Calculations on CdCoO<sub>2</sub> (cadmium cobalt oxide) (space group Pmmm) with DFT-PBEsol (remark: doubtful: it includes the strain energy of another functional's geometry) yield an E<sub>form</sub> of -0.60 eV/atom.
Calculations on MnAsS (space group Pnma) with WC (remark: not the ground state) yield an E<sub>form</sub> of -0.29 eV/atom.
With rev-vdW-DF2, we obtain for AgAu<sub>3</sub>S<sub>8</sub> (silver gold sulfide) (space group Amm2) an E<sub>form</sub> of 0.04 eV/atom.
With DFT-PBEsol, we obtain for Mg4Hg2SeSTe4 (space group C2) an E<sub>form</sub> of -0.66 eV/atom.
With rev-vdW-DF2, we obtain for Pt<sub>4</sub>S<sub>3</sub>Se<sub>4</sub>Te (space group Pm) an E<sub>form</sub> of -0.19 eV/atom.
Calculations on Rh<sub>2</sub>Au<sub>2</sub>CS (space group P4mm) with vdW-DF-cx (remark: doubtful: it includes the strain energy of another functional's geometry) yield an E<sub>form</sub> of 0.68 eV/atom.
With DFT-PBE, we obtain for Zr<sub>3</sub>C<sub>2</sub> (zirconium carbide) (space group P6<sub>3</sub>/mmc) an E<sub>form</sub> of -0.78 eV/atom.
Calculations on FePtNi<sub>6</sub> intermetallic (space group P4/mmm) with DFT (LDA) (remark: doubtful: it includes the strain energy of another functional's geometry) yield an E<sub>form</sub> of -0.04 eV/atom.